Compound, Symmetry, System, Method, Average DOS within approximately ±0.4 eV of the Fermi level [states/eV per atom]
Mo3Ru, Pm-3n, "Ag substituting for Ru, 1 in 8", rMS-RPBEl, 1.038
Cr8 Nb3 W1, P3m1, -, HISS, 0.603